* non-crystalline In–Ga–Zn oxide with [In]:[Ga]:[Zn] = 1:2:1, Zn atom (bonded to 4 O at 1.92 to 2.05 Å), defect-free, quenched sample 4: LAK on r2SCAN geometries (remark: such values missed their lab check; a learned potential made the glass) quadrupole coupling C_Q of ⁶⁷Zn -20.7 MHz